We ran r2SCAN on the rhodium phosphide RhP2 (No. 58) and found that its Rh 4d PDOS at EF (states/eV/Rh atom) is 0.33 and its P 3p PDOS at EF (states/eV/P atom) is 0.23.

When the tantalum vanadium selenide TaVSe3 (No. 12) is calculated with r2SCAN+rVV10, the Ta 5d PDOS at EF (states/eV/Ta atom) is 0.18, the V 3d PDOS at EF (states/eV/V atom) is 0.47 and the Se 4p PDOS at EF (states/eV/Se atom) is 0.053.